Computed values

formula; symmetry; case; functional; remark; indium-115 isotropic HFC constant [MHz]; ¹¹⁵In dipolar hyperfine coupling T (A∥ = A_iso + 2T) [MHz]
bixbyite In2O3; Ia-3; Al on In's site next to Ga on In's site, charge +1, spin 1/2, on the In site with 6 O at a mean 2.18 Å and the In site with 6 O at a mean 2.19 Å, about C1 symmetry, nucleus: In with 6 O at 2.12 to 2.35 Å, 2.35 Å from the atom with the most spin; HSE06; the isotropic part lacks core polarization; -36.3; -2.08